Computed values

DFT (PBEsol) predicts that a Ni-on-Co substitution (Ni$_\text{Co}$) in rhombohedral perovskite lanthanum cobaltite (1/8 substitution) has a net spin moment of the cell of 8.232 μB and a largest spin moment on one atom of 1.050 μB.
r2SCAN meta-GGA gives a Nb-on-Sn substitution (Nb$_\text{Sn}$) in ilmenite-type manganese metastannate in R$\bar{3}$ (1/8 substitution) (remark: doubtful) a net spin moment of the cell of 0.926 μB.
DFT (PBEsol) gives a neutral Al vacancy in GaAlN2 in P3m1 (36-atom cell) (remark: doubtful) a net spin moment of the cell of 3 μB and a largest spin moment on one atom of 0.472 μB.
DFT (PBEsol) gives a F-on-O substitution (F$_\text{O}$) in GeSiN$_{2}$O in Cc (1/6 substitution) a net spin moment of the cell of 1 μB and a largest spin moment on one atom of 0.217 μB.